## O₅RuV₂ (Pc)
r²SCAN+U results
formation energy per atom: -2.0 eV per atom

## La₂NbO₄ (I4/m)
r2SCAN results
formation energy per atom: -3.2 eV per atom

## Fe₂RhRu₃Sn₂ (Amm2)
r2SCAN results
formation energy per atom: 0.0 eV per atom

## FeSi (C2/m)
r2SCAN results
formation energy per atom: -0.2 eV per atom
measured: FeSi (P213): formation enthalpy = -18.8 kcal/mol (293 K, aluminium solution calorimetry)

## AlCu₂FeTe₄ (P-4m2)
r²SCAN+rVV10 results
formation energy per atom: -0.2 eV per atom

## Cl₆Cu₂Ni (C2/m)
r²SCAN+U results
formation energy per atom: -0.8 eV per atom

## BiCoO₆SbSr (P2₁)
r²SCAN+U results
formation energy per atom: -1.9 eV per atom

## Hf3Ta2InGaSi (P21/m)
r2SCAN results
formation energy per atom: -0.5 eV per atom

## CoHfS₃ (P2₁/m)
r²SCAN+rVV10 results
formation energy per atom: -1.2 eV per atom

## AsFTe (P2₁)
r²SCAN+rVV10 results
formation energy per atom: -1.0 eV per atom

## Pt₃S₂ (P-3m1)
r²SCAN+rVV10 results
formation energy per atom: -0.1 eV per atom

## CoGa₄Pd₇ (Pm)
r2SCAN results
formation energy per atom: -0.5 eV per atom

## AgAsMg (Pnma)
r²SCAN+rVV10 results
formation energy per atom: -0.3 eV per atom

## FeGaB (Pnma)
r2SCAN results
formation energy per atom: 0.2 eV per atom

## CrCsF₆Mg (Imma)
r²SCAN+U results
formation energy per atom: -3.4 eV per atom

## Cs₃Fe₃O₁₆Os₄ (P-43m)
r²SCAN+U results
formation energy per atom: -1.5 eV per atom

## Ca₂Nd₂OSb₂ (I4/mmm)
r2SCAN results
formation energy per atom: -1.7 eV per atom

## BeMn₆Nb₄Ni (P-3m1)
r2SCAN results
formation energy per atom: -0.1 eV per atom

## Ag₄PtSe₃ (P-1)
r²SCAN+rVV10 results
formation energy per atom: -0.2 eV per atom

## MgO₆Sm₂Sn (P2₁/c)
r2SCAN results
formation energy per atom: -3.1 eV per atom

## Mo₂NaO₁₅P₃RhTl (P1)
r²SCAN+U results
formation energy per atom: -2.1 eV per atom

## MgSn3As2Br2 (R3m)
r²SCAN+rVV10 results
formation energy per atom: -0.5 eV per atom

## BiGeTe (P-3m1)
vdW-DF3-opt2 results
formation energy per atom: 0.0 eV per atom

## Br₂CsMn₂Sb (P-1)
r2SCAN results
formation energy per atom: -1.0 eV per atom

## AuIn₂Pd (Fm-3m)
r²SCAN+rVV10 results
formation energy per atom: -0.3 eV per atom

## AlDy₂FrO₅ (P2₁/c)
r2SCAN results
formation energy per atom: -3.3 eV per atom

## BaHfWO6 (P-1)
r2SCAN results
formation energy per atom: -3.1 eV per atom

## HfS₅Zn₃ (Pnma)
r²SCAN+rVV10 results
formation energy per atom: -1.2 eV per atom

## Ni5O6 (C2/m)
r²SCAN+U results
formation energy per atom: -1.1 eV per atom

## CaMgC (Pnma)
r²SCAN+rVV10 results
formation energy per atom: 0.2 eV per atom

## O₇WZr₂ (C2/m)
r²SCAN+rVV10 results
formation energy per atom: -3.0 eV per atom

## Y2ZnNiSe5 (P1)
r²SCAN+rVV10 results
formation energy per atom: -1.4 eV per atom